{"compound": "beta-Si3N4", "system": "substitutional Os impurity at the Si site, charge +1, spin 1/2, about Cs symmetry, nucleus: N with 2 Si at 1.73 to 1.75 Å and 1 Os at 1.88 Å, 1.88 Å from the atom with the most spin, mean of 2 alike", "method": "DD-PBE0 on HSE06 geometries", "remark": "the sign means little, as η is near 1", "¹⁴N nuclear quadrupole coupling constant [MHz]": -1.55}
{"compound": "wurtzite GaN", "space_group": "P63mc", "system": "Al on Ga's site next to Mg on Ga's site, charge 0, spin 1/2, about C1 symmetry, nucleus: N with 3 Ga at 1.90 to 1.91 Å and 1 Mg at 2.04 Å, 3.34 Å from the atom with the most spin", "method": "r2SCAN on HSE06 geometries", "remark": "may not be the lowest state of this charge; not fully relaxed; the cell is far too small for this state", "¹⁴N nuclear quadrupole coupling constant [MHz]": -1.83, "atomic spin population (Voronoi partitioning) [electrons]": 0.032}
{"compound": "AlN", "system": "substitutional Ir impurity at the Al site, charge 0, spin 1, about C3v symmetry, nucleus: N with 4 Al at 1.87 to 1.90 Å, 4.79 Å from the atom with the most spin, mean of 6 alike", "method": "r2SCAN on HSE06 geometries", "¹⁴N nuclear quadrupole coupling constant [MHz]": -0.27, "atomic spin population (Voronoi partitioning) [electrons]": 0.011}